r2SCAN+U run on YNiO3 (C2/m) finished: density = 6.14 g/cm3, electronic density of states at the Fermi level N(EF) = 0.02 per eV per atom